Simulation summary

Formula  Space group  Case  Theory  Remark  Ionization potential [eV]
F2MnS6  C2/m  isolated sheet, 2-layer  rVV10  not the ground state  5.24
Ga2InSe2Te  Cm  isolated sheet, 1 monolayer  r²SCAN+D3(BJ)  doubtful  5.44
Cd2Hg2SSe3  P3m1  (11-20)-oriented surface, film 10.7 angstroms in thickness  DFT (PBEsol)  -  5.57
InSe2  C2/m  isolated sheet, 2-layer  r²SCAN+D3(BJ)  -  5.86